Computed values

1. gaseous ReCl, name: rhenium monochloride: B2GP-PLYP-D3(BJ)//ωB97X-D3(BJ) (remark: not checked against measurements) anion VDE 1.93 eV
2. gaseous Ru(allyl), name: (allyl)ruthenium: B2GP-PLYP-D3(BJ)//ωB97X-D3(BJ) (remark: not checked against measurements; a ground state's spin is unsure; lacks the spin-orbit correction; not a one-electron transition, so may not be a spectrum's first strong band) anion VDE 0.33 eV
3. gaseous NbH3, name: niobium trihydride: CCSD(T)//ωB97X-D3(BJ) (remark: not checked against measurements) anion VDE 1.47 eV
4. gaseous C6HF5, name: pentafluorobenzene: PBE0-D3(BJ)//ωB97X-D3(BJ) (remark: not checked against measurements) anion VDE 1.46 eV
5. gaseous Si(iBu)F3, name: trifluoro(isobutyl)silane: ωB97M-V//ωB97X-D3(BJ) (remark: not checked against measurements; the ion is at best metastable) anion VDE 1.59 eV
6. gaseous CoO, name: cobalt monoxide: ωB97M-V//ωB97X-D3(BJ) (remark: not checked against measurements; the double hybrid and the other functionals disagree; a ground state's spin is unsure) anion VDE 1.59 eV
7. gaseous RuCl3Br, name: bromotrichlororuthenium: ωB97M-V//ωB97X-D3(BJ) (remark: not checked against measurements) anion VDE 4.97 eV
8. gaseous SiH3Cl, name: chlorosilane: PBE0-D3(BJ)//ωB97X-D3(BJ) (remark: not checked against measurements; the ion is at best metastable) anion VDE 1.89 eV
9. gaseous SeCl(SMe), name: chloro(methanethiolato)selenium: CCSD(T)//ωB97X-D3(BJ) (remark: not checked against measurements; spin-contaminated) anion VDE 2.89 eV
10. gaseous WF3, name: tungsten trifluoride: r2SCAN-D4//ωB97X-D3(BJ) (remark: not checked against measurements) anion VDE 1.20 eV
11. gaseous Y(EtCp), name: (ethylcyclopentadienyl)yttrium: PBE0-D3(BJ)//ωB97X-D3(BJ) (remark: not checked against measurements) anion VDE 0.58 eV
12. gaseous CoO(OH)2, name: dihydroxooxocobalt: ωB97M-V//ωB97X-D3(BJ) (remark: not checked against measurements; spin-contaminated) anion VDE 3.92 eV